{"compound": "tetragonal rutile SnO2", "system": "vacancy on the O sublattice, charge +1, spin 1/2, about C2v symmetry, nucleus: Sn with 6 O at 2.05 to 2.09 Å, 4.82 Å from the atom with the most spin, mean of 4 alike", "method": "PBEsol on HSE06 geometries", "remark": "the isotropic part lacks core polarization", "isotropic ¹¹⁹Sn hyperfine coupling constant A_iso [MHz]": -238, "axial component b of the tin-119 hyperfine tensor (A∥ = A_iso + 2b) [MHz]": -0.52}